Task: estimate the r²SCAN+rVV10//rev-vdW-DF2 result for the conversion of adsorbed (CH3)2NNH2 to adsorbed CH3N(CH2)NH2 plus adsorbed hydrogen on Ru(0001) covered beforehand by 1.3 hfac per nm² (1.59 nm² cell, hfac: hexafluoroacetylacetonate) (remark: the same calculation in rev-vdW-DF2 missed its lab check on clean surfaces' barriers).
Answer: ETS − EIS, with the adsorbed reactant as initial state 0.58 eV

Q: What does optB88-vdW//rev-vdW-DF2 give for the dissociation of adsorbed HCOOH into adsorbed CHOH and O on F-precovered Rh(111) (9.9 F atoms per nm²) (supercell area of 1.01 nm²) (remark: the same calculation in rev-vdW-DF2 missed its lab check on clean surfaces' barriers; the barrier may be too high, as the path starts above the reactants' lowest state; only an estimate, as no saddle converged)?
A: The ETS − EIS, with the adsorbed reactant as initial state is 2.68 eV, the reverse reaction barrier with respect to separately adsorbed products is 1.70 eV and the Ea,app (from the gas-phase reactant) is 1.17 eV.

Task: estimate the RPBE//rev-vdW-DF2 result for HCOOH(ad) → COOH(ad) + H(ad) on EtCp/Ir(211) (EtCp precoverage 1.6 × 10¹⁴ cm⁻²) (supercell area of 1.82 nm²).
Answer: ETS − EIS, with the adsorbed reactant as initial state 0.31 eV and reverse reaction barrier with respect to separately adsorbed products 1.36 eV

Task: estimate the rev-vdW-DF2 result for the ligand dissociation step Al(C2H5)2(acac)(ad) → Al(C2H5)2(ad) + acac(ad) on the Al/Ru-terminated (110) face of RuAl (acac: acetylacetonate) (remark: this method missed its lab check).
Answer: ETS − EIS, with the adsorbed reactant as initial state 0.68 eV and Ea,app (from the gas-phase reactant) -1.86 eV

Q: What does rev-vdW-DF2 give for the reaction MoO2F2* → MoOF2* + O* on Mo(110) precovered with 7.1 CH3 per nm² (1.12 nm² cell) (remark: this method missed its lab check on clean surfaces' barriers)?
A: The ETS − EIS, with the adsorbed reactant as initial state is 0.85 eV and the Ea,app (from the gas-phase reactant) is -2.17 eV.

Task: estimate the optB88-vdW//rev-vdW-DF2 result for the reaction NiCp2* → Ni(Cp)* + (Cp)* on Ni/Si-terminated NiSi(111) precovered with 2.6 H per nm² (supercell area of 1.54 nm²) (remark: the same calculation in rev-vdW-DF2 missed its lab check on clean surfaces' barriers; DFT didn't follow the whole path).
Answer: ETS − EIS, with the adsorbed reactant as initial state 1.48 eV

Q: What does rev-vdW-DF2 give for the reaction AlH3Cl* → AlH3* + Cl* on Al-terminated NiAl(100) (remark: this method missed its lab check)?
A: The ETS − EIS, with the adsorbed reactant as initial state is 0.29 eV.

Q: What does r²SCAN+rVV10//rev-vdW-DF2 give for adsorbed HCHO → adsorbed HCO + adsorbed H on θ-CuAl2(101) with Al/Cu termination (remark: the same calculation in rev-vdW-DF2 missed its lab check)?
A: The ETS − EIS, with the adsorbed reactant as initial state is 1.16 eV and the Ea,app (from the gas-phase reactant) is -0.65 eV.

Task: estimate the rev-vdW-DF2 result for MoBr4(ads) → MoBr3(ads) + Br(ads) on hexagonal MoSi2(10-11) (Si termination) (remark: this method missed its lab check; the surface itself rearranges; it probably has a faster way to split).
Answer: ETS − EIS, with the adsorbed reactant as initial state 0.15 eV and Ea,app (from the gas-phase reactant) -3.14 eV

Task: estimate the rev-vdW-DF2 result for the reaction RuF* → Ru* + F* on Ru/Si-terminated CsCl-type RuSi(110) precovered with 14.4 Ru per nm² (supercell area of 0.97 nm²) (remark: this method missed its lab check on clean surfaces' barriers; the surface itself rearranges; the program warned about an electronic state).
Answer: ETS − EIS, with the adsorbed reactant as initial state 0.72 eV, reverse reaction barrier with respect to separately adsorbed products 0.85 eV and ETS(covered) − ETS(clean), both relative to the gas phase -2.03 eV

Q: What does RPBE//rev-vdW-DF2 give for splitting of chemisorbed CH2CHNCH2 into adsorbed CH2NCHCH and a hydrogen adatom on Al-terminated Ni2Al3(10-11)?
A: The ETS − EIS, with the adsorbed reactant as initial state is 1.38 eV and the Ea,app (from the gas-phase reactant) is -0.95 eV.